Calculated properties

CsLiZrF6 (#149) was studied in MS-PBEl, where its heat of formation equals -3.36 eV atom⁻¹.
Y3NiAl5 (P-62m) was studied in DFT (LDA), where its heat of formation equals -0.60 eV atom⁻¹.
Within PET-OMat-S (machine-learned potential), CsRbLiInH6 (P3m1) is found to have a heat of formation of -0.13 eV atom⁻¹.
Rh5Co (#123) was studied in PET-OMat-S (machine-learned potential), where its heat of formation equals 0.03 eV atom⁻¹.
Zr2Co2Ni (#71) was studied in PET-OMat-S (machine-learned potential), where its heat of formation equals -0.34 eV atom⁻¹.
Sc3In3TiSe8 (#166) was studied in optB88-vdW (remark: doubtful: it includes the strain energy of another functional's geometry), where its heat of formation equals -1.24 eV atom⁻¹.
ZrAg2In4 (#123) was studied in r2SCAN+rVV10, where its heat of formation equals -0.20 eV atom⁻¹.
Sr2Cu2Ag (#71) was studied in BEEF-vdW (remark: doubtful: it includes the strain energy of another functional's geometry), where its heat of formation equals -0.13 eV atom⁻¹.
Within r2SCAN+SOC, Zr3Rh (#223) is found to have a heat of formation of -0.34 eV atom⁻¹.
Cs2CaBr2I2 (#139) was studied in DFT (r2SCAN), where its heat of formation equals -2.17 eV atom⁻¹.
SnSiGe2S4Se4 (C2/m) was studied in rVV10, where its heat of formation equals -0.28 eV atom⁻¹.
Al2BiSbO8 (#65) was studied in r2SCAN+rVV10, where its heat of formation equals -2.20 eV atom⁻¹.
In5GaP5As (#156) was studied in DFT (PBEsol), where its heat of formation equals -0.21 eV atom⁻¹.
Within DFT (r2SCAN), Cd3In3P3SeS2 (#8) is found to have a heat of formation of -0.58 eV atom⁻¹.
In2B3P5 (#44) was studied in DFT (LDA) (remark: doubtful: it includes the strain energy of another functional's geometry), where its heat of formation equals -0.08 eV atom⁻¹.
NbZn2Mg (#123) was studied in optB86b-vdW, where its heat of formation equals -0.07 eV atom⁻¹.
Sc9HfZr2 (Immm) was studied in DFT (PBEsol), where its heat of formation equals 0.04 eV atom⁻¹.
Within mBEEF, ZnCd4S4Te (#82) is found to have a heat of formation of -0.71 eV atom⁻¹.
Mg5SSe3Te (#160) was studied in DFT (LDA) (remark: doubtful: it includes the strain energy of another functional's geometry), where its heat of formation equals -1.13 eV atom⁻¹.
Within DFT (r2SCAN), Cu2Al2SeSTe2 (#5) is found to have a heat of formation of -0.60 eV atom⁻¹.
Within DFT (LDA), VPd2Zn (P4/mmm) is found to have a heat of formation of -0.42 eV atom⁻¹.
Zn6MgS6Se (#160) was studied in PET-OMat-S (machine-learned potential), where its heat of formation equals -0.88 eV atom⁻¹.
Within DFT (r2SCAN), Ti7VC4 (R3m) is found to have a heat of formation of -0.75 eV atom⁻¹.
LiGaSTe (#9) was studied in hybrid DFT (HSE06), where its heat of formation equals -0.93 eV atom⁻¹.